Computed values

Within r²SCAN+rVV10, rock salt AlN with Li on 12.5% of the cation sites and P on 12.5% of the cation sites (stress-free, one quasi-random Al36Li6P6N48 cell) is found to have an average QTAIM atomic charge of Al of 2.54 e, an average QTAIM atomic charge of P of 3.19 e, an average QTAIM atomic charge of Li of 0.87 e and an average QTAIM atomic charge of N of -2.41 e.

Hf0.5Zr0.5O2 (polar orthorhombic, No. 29) doped with Al on 6.25% of cation sites and F on 3.12% of anion sites (zero external stress, random alloy modelled by one Hf15Zr15Al2O62F2 SQS) was studied in r²SCAN+rVV10, where its average QTAIM atomic charge of Al equals 2.60 e, its average QTAIM atomic charge of Hf equals 2.73 e, its average QTAIM atomic charge of Zr equals 2.69 e, its average QTAIM atomic charge of O equals -1.37 e and its average QTAIM atomic charge of F equals -0.87 e.

AlN in the flat-layer P6_3/mmc-type hexagonal structure (planarity imposed), with Mg on 8.33% and Sn on 8.33% of cation sites (zero external stress, random alloy modelled by one Al40Mg4Sn4N48 SQS) was studied in r²SCAN+rVV10, where its average QTAIM atomic charge of Al equals 2.52 e, its average QTAIM atomic charge of Mg equals 1.71 e, its average QTAIM atomic charge of Sn equals 2.19 e and its average QTAIM atomic charge of N equals -2.43 e.

AlN in the flat-layer P6_3/mmc-type hexagonal structure (planarity imposed), with Mg on 8.33% and Si on 8.33% of cation sites (wz (0001) in-plane lattice, ε∥ = +1%, 1 SQS, Al40Mg4Si4N48) was studied in r²SCAN+rVV10, where its average QTAIM atomic charge of Al equals 2.53 e, its average QTAIM atomic charge of Mg equals 1.70 e, its average QTAIM atomic charge of Si equals 3.18 e and its average QTAIM atomic charge of N equals -2.51 e.

Within r²SCAN+rVV10, polar Pca2₁ ZrO2 with cation-site fractions of 6.25% Al and 6.25% Ta (polar-phase (001) in-plane lattice, ε∥ = -2%, this phase in its lowest-energy epitaxial orientation, single quasirandom Zr28Al2Ta2O64 supercell) is found to have an average QTAIM atomic charge of Al of 2.60 e, an average QTAIM atomic charge of Zr of 2.69 e, an average QTAIM atomic charge of Ta of 3.03 e and an average QTAIM atomic charge of O of -1.35 e.

Within r²SCAN+rVV10, Al0.67Sc0.33N in the flat-layer P6_3/mmc-type hexagonal structure (planarity imposed), with Ca on 2.08% and Ti on 2.08% of cation sites (zero external stress, random alloy modelled by one Al30Sc16TiCaN48 SQS) is found to have an average QTAIM atomic charge of Al of 2.51 e, an average QTAIM atomic charge of Sc of 1.88 e, an average QTAIM atomic charge of Ca of 1.38 e, an average QTAIM atomic charge of Ti of 2.07 e and an average QTAIM atomic charge of N of -2.27 e.

zinc blende AlN co-doped with 4.17% B and 4.17% Y on the cation sites (zero external stress, random alloy modelled by one Al44B2Y2N48 SQS) was studied in r²SCAN+rVV10, where its average QTAIM atomic charge of Al equals 2.49 e, its average QTAIM atomic charge of Y equals 1.95 e, its average QTAIM atomic charge of B equals 2.15 e and its average QTAIM atomic charge of N equals -2.45 e.

Within r²SCAN+rVV10, rocksalt-structured AlN with 37.5% of its cation sites taken by Mg and 12.5% by Mo (zero external stress, random alloy modelled by one Al24Mg18Mo6N48 SQS) is found to have an average QTAIM atomic charge of Al of 2.53 e, an average QTAIM atomic charge of Mg of 1.71 e, an average QTAIM atomic charge of Mo of 2.34 e and an average QTAIM atomic charge of N of -2.20 e.

Within r²SCAN+rVV10, polar Pca2₁ HfO2 with cation-site fractions of 12.5% Al and 6.25% W (zero external stress, random alloy modelled by one Hf26Al4W2O64 SQS) is found to have an average QTAIM atomic charge of Al of 2.60 e, an average QTAIM atomic charge of Hf of 2.73 e, an average QTAIM atomic charge of W of 3.13 e and an average QTAIM atomic charge of O of -1.37 e.

Within r²SCAN+rVV10, rocksalt-structured AlN with 8.33% of its cation sites taken by In and 8.33% by La (zero external stress, random alloy modelled by one Al40In4La4N48 SQS) is found to have an average QTAIM atomic charge of Al of 2.51 e, an average QTAIM atomic charge of La of 1.80 e, an average QTAIM atomic charge of In of 1.66 e and an average QTAIM atomic charge of N of -2.38 e.

Within r²SCAN+rVV10, AlN in the flat-layer P6_3/mmc-type hexagonal structure (planarity imposed), with Zn on 8.33% and Hf on 8.33% of cation sites (wz (0001) in-plane lattice, ε∥ = -3%, 1 SQS, Al40Zn4Hf4N48) is found to have an average QTAIM atomic charge of Al of 2.52 e, an average QTAIM atomic charge of Zn of 1.09 e, an average QTAIM atomic charge of Hf of 2.32 e and an average QTAIM atomic charge of N of -2.38 e.

Within r²SCAN+rVV10, rocksalt-structured AlN with 4.17% of its cation sites taken by Li and 4.17% by Ta (zero external stress, random alloy modelled by one Al44Li2Ta2N48 SQS) is found to have an average QTAIM atomic charge of Al of 2.54 e, an average QTAIM atomic charge of Ta of 2.67 e, an average QTAIM atomic charge of Li of 0.88 e and an average QTAIM atomic charge of N of -2.48 e.

antipolar ZrO2 (Pbca) with Al at 12.5% of cation sites and 3.12% of O sites left vacant for charge compensation, dopants filling neighbouring cation planes sequentially, planes normal to b of the polar phase (fully relaxed Zr28Al4O62 supercell) was studied in r²SCAN+rVV10, where its average QTAIM atomic charge of Al equals 2.59 e, its average QTAIM atomic charge of Zr equals 2.68 e and its average QTAIM atomic charge of O equals -1.38 e.

Pbca ZrO2 with 6.25% Al on the cation sublattice, charge-compensating vacancies on 1.56% of O sites and plane-by-plane dopant filling of adjacent cation planes perpendicular to the polar phase's c axis (fully relaxed Zr30Al2O63 supercell) was studied in r²SCAN+rVV10, where its average QTAIM atomic charge of Al equals 2.59 e, its average QTAIM atomic charge of Zr equals 2.69 e and its average QTAIM atomic charge of O equals -1.36 e.

Within r²SCAN+rVV10, Sr-Sn co-doped wurtzite AlN with 25% Sr and 25% Sn on the cation sites (zero external stress, random alloy modelled by one Al24Sr12Sn12N48 SQS) is found to have an average QTAIM atomic charge of Al of 2.48 e, an average QTAIM atomic charge of Sr of 1.44 e, an average QTAIM atomic charge of Sn of 1.94 e and an average QTAIM atomic charge of N of -2.08 e.